{"formula": "Hf₂SnZrSe₈", "sg": "P3m1, #156", "xc": "MS1", "mean electron effective mass [electron masses]": 0.48}